Simulation summary

monoclinic Zr$_{2}$TiGeO$_{8}$ in Cm, at a pressure of 5 GPa; r²SCAN; cell parameter a: 12.46 Å; length of lattice vector b: 3.811 Å; length of lattice vector c: 6.761 Å; mass density: 4.657 g cm⁻³; mean distance to the closest neighbouring atom: 1.877 Å; shortest O nearest-neighbour distance: 1.763 Å
GaBP2 in P3m1, -2% uniaxial strain along [0001]; PET-MAD-S 1.6 (machine-learned potential) (remark: without LO-TO splitting); highest optical phonon frequency at Γ: 744 cm⁻¹
rhombohedral AlB$_{5}$N$_{6}$ in R32, -0.8% strain applied along the [11-20] axis; MACE-MPA-0+D3(BJ) (machine-learned potential); ΔE vs. the undeformed cell: 1.006 meV atom⁻¹; uniaxial stress (tension positive): -4.307 GPa
monoclinic Ni$_{2}$PAs in C2/m; PBEsol; density of states within about 0.2 eV of the Fermi energy: 0.442 states/eV per atom
tetragonal Fe$_{6}$PtNi in P4/mmm, biaxially strained by -2.25% in the (110) plane, cell otherwise fixed; LDA; net magnetization: 2.0 μ_B/atom
rhombohedral Pb$_{3}$SiS$_{8}$ in R-3m; LDA; volume: 23 Å^3/atom
orthorhombic Al$_{2}$SeS in Pmn2$_{1}$, -1% strain applied along the [001] axis; SCAN; calculated VBM–CBM gap: 2.0 eV
orthorhombic Sr$_{2}$ScNbO$_{6}$ in Pmm2, at the lattice parameters of Ba$_{2}$ScNbO$_{6}$; PBEsol; electron effective mass: 1.40 m_e